Calculated properties

1. Al3MgSr (I-4m2): DFT (r2SCAN) E_form -0.23 eV/atom
2. Sn2YZn (I4/mmm): PET-OMat-S (machine-learned potential) E_form -0.44 eV/atom
3. C4Si3Ti (R3m): OFR2 E_form -0.23 eV/atom
4. Cu5Si (P-62m): r²SCAN-L E_form -0.01 eV/atom
5. AgBMgRh2 (P4/mmm): DFT (PBEsol) E_form -0.25 eV/atom
6. CGe3HfSi2Sn (Cm): PET-MAD-S 1.6 (machine-learned potential) E_form 0.22 eV/atom
7. ordered Ga0.8Al0.2N (R3m): rMS-RPBEl (remark: doubtful: it includes the strain energy of another functional's geometry) E_form -0.53 eV/atom
8. Br5Rb2STa (I4mm): hybrid DFT (HSE06) E_form -1.50 eV/atom
9. F6InSc (Fm-3m): hybrid DFT (HSE06) E_form -3.44 eV/atom
10. Sb4Se4I3Cl (Cm): r²SCAN+D3(BJ) E_form -0.48 eV/atom
11. BaSrAuGa (R3m): DFT (r2SCAN) E_form -0.58 eV/atom
12. Ca4AgZn (P4/mmm): DFT-LDA E_form -0.19 eV/atom
13. HfRuTiZn (I4/mmm): DFT (PBEsol) E_form -0.44 eV/atom
14. PbSe2 (Fd-3m): PET-OMat-S (machine-learned potential) E_form -0.03 eV/atom
15. Al4Nb3Ti3W2 (I4/mmm): vdW-DF-C09 E_form -0.22 eV/atom
16. HgPb5Se6 (C2/m): hybrid DFT (HSE06) E_form -0.51 eV/atom
17. BaMg2Zn2 (C2/m): hybrid DFT (HSE06) E_form -0.12 eV/atom
18. K2PF5 (I4mm): DFT-LDA E_form -2.74 eV/atom
19. MoPd3Ti4 (P4/mmm): DFT-LDA (remark: doubtful: it includes the strain energy of another functional's geometry) E_form -0.44 eV/atom
20. HfNiY (P4/nmm): DFT-LDA (remark: doubtful: it includes the strain energy of another functional's geometry) E_form -0.32 eV/atom
21. Ba2HN2 (C2/c): r²SCAN+D4 (remark: doubtful: it includes the strain energy of another functional's geometry) E_form -0.76 eV/atom
22. CdPb3SnTe5 (R3m): DFT (PBEsol) E_form -0.33 eV/atom
23. TiTaWAg (P4mm): AM05 E_form 0.08 eV/atom
24. CN2TaZr2 (Imm2): r²SCAN+rVV10 E_form -1.51 eV/atom
25. CN2Zr3 (P-3m1): RPA@r²SCAN E_form -1.60 eV/atom
26. VAl (Cm): DFT (PBEsol) E_form -0.18 eV/atom
27. SrLu2O4 (Fd-3m): DFT (PBEsol) E_form -3.38 eV/atom
28. AuHf3Ru2 (P4/mmm): DFT (PBEsol) E_form -0.64 eV/atom
29. AuBiCu2Se4 (I-42m): DFT (r2SCAN) E_form -0.14 eV/atom
30. Nb2Pd2LiAg (Amm2): WC E_form 0.01 eV/atom
31. AgCdCsO2 (C2/m): r²SCAN+D3(BJ)-ATM (remark: doubtful: it includes the strain energy of another functional's geometry) E_form -0.84 eV/atom
32. Se2SnTe2Ti (P2/m): rVV10 E_form -0.49 eV/atom